Calculations on Mo3S7 in Cmcm with r2SCAN+rVV10 yield an E_f of -0.67 eV/atom.